{"formula": "amorphous SiO2", "case": "one Xe atom, at one cell's bottleneck, in a ring of 9 Si and 9 O atoms, centred 2.21 Å from the nearest atom of the undisturbed glass, closest contact Xe to O 2.81 Å", "xc": "transition-state theory on r²SCAN+rVV10", "remark": "not checked against measurements; a learned potential made the glass; uncertain by an order of magnitude or more; a real film may be far more permeable", "log_10 of the 25 °C dilute-gas permeability through that cell, expressed in mol s⁻¹ m⁻¹ Pa⁻¹": -55.3, "log_10 of the 200 °C dilute-gas permeability through that cell, expressed in mol s⁻¹ m⁻¹ Pa⁻¹": -40.2, "log_10 of the 400 °C dilute-gas permeability through that cell, expressed in mol s⁻¹ m⁻¹ Pa⁻¹": -32.6, "log_10 of the 900 °C dilute-gas permeability through that cell, expressed in mol s⁻¹ m⁻¹ Pa⁻¹": -24.8}